Simulation summary

Task: estimate the r2SCAN+U result for Sr8Cu8BrF31 (#8).
Answer: formation energy per atom -3.0 eV/atom

Task: estimate the HSE06 with spin-orbit coupling where it matters, at 300 K result for BaTa2O6 (Pbam).
Answer: electron density-of-states effective mass (HSE06) 2.12 m0

Q: What does r2SCAN+rVV10 give for VRe2O9 (#36)?
A: The K0 is 37 GPa.

Q: What does HSE06, as a correction to r2SCAN+rVV10 give for the (101) facet of BiCdS2Cl (#62)?
A: The HSE06 ionization potential is 6.86 eV and the depth of the HSE06 conduction band minimum below the vacuum level is 4.04 eV.

Task: estimate the TDDFT on the F centre (PBE0, in an embedded cluster) result for Rb4CaBr6 (R-3c).
Answer: average TD-DFT excitation energy of the F-center absorption band 2.19 eV, TD-DFT energy of the lowest component of the F-centre absorption band 2.09 eV and energy splitting ΔE of the F center's optical absorption band in TDDFT 0.20 eV

Q: What does r2SCAN meta-GGA give for the (310) surface of Ca3Ni4Ge4 (I-43m) (remark: on the NiGe side of (310), next to Ca and Ni)?
A: The DFT-r2SCAN energy of side-by-side H2 dissociation products is -1.11 eV.

Task: estimate the r2SCAN+rVV10 result for Cu2CdGeTe2Se2 (Fmm2).
Answer: atomic volume 25 Å^3/atom

Task: estimate the r2SCAN meta-GGA result for Y4ThN5 (#12).
Answer: net magnetization 0.0 μB per atom

Task: estimate the r2SCAN meta-GGA result for the (111) surface of PuIn7 (Fm-3m).
Answer: molecular CH4 adsorption energy (DFT, r2SCAN) -0.27 eV

Q: What does r2SCAN+U give for tetragonal potassium chromium trifluoride?
A: The formation energy per atom is -2.9 eV/atom.

Task: estimate the r2SCAN meta-GGA result for Mg3Co2O7 (#13).
Answer: net magnetization 0.0 μB per atom

Q: What does r2SCAN+rVV10 give for Nd4ZnTe3 (#221) (remark: 4f moments left out)?
A: The net magnetization is 0.0 μB per atom.

Q: What does r2SCAN meta-GGA give for half-Heusler lithium zinc phosphide?
A: The net magnetization is 0.0 μB per atom.

Q: What does LDA against the same mixture relaxed again give for Ti5NbC4 (C2/m) (compare: mixture)?
A: The formation energy with respect to competing phases (LDA) is 66 meV/atom.

Q: What does r2SCAN meta-GGA give for the (110) facet of TiGe2O6 (#15)?
A: The surface formation energy is 0.6 J/m2.

Task: estimate the optB86b-vdW result for tin sesquioxide (#14).
Answer: volumetric mass density 6.19 g/cm³ and E_compound − E_competing phases 2 meV/atom